Computed values

| Compound | Theory | Site energy difference (final site minus initial site) [eV] |
|---|---|---|
| As hop via Si2+–O–Si3+ (rough Si(001)/SiO₂ interface, crossing 30, θ(Si–O–Si) = 171°, ε = +6.0%) | HSE06 (VASP, on relaxed structures, arrangements: 3) | 0.000 |
| boron diffusion via Si⁰–Si²⁺–O in Si(001)/SiO₂ interface model A (entry 34, d(Si–Si) = 2.38 Å, ∠Si–O–Si = 142°) | r2SCAN (VASP, relaxed, mesh: 4) | -0.400 |